DFT results

Within HSE06 hybrid DFT, Ge3Sn2SeTe4 in I4mm, No. 107 is found to have a ΔH_f of -0.11 eV/atom.
Within WC, Ca2Co3Au in R-3m is found to have a ΔH_f of -0.09 eV/atom.